DFT results

Compound & Theory & μ$_{spin}$(Pd) [μ_B] \\
\hline
fcc Pd & rVV10 & 0.38 \\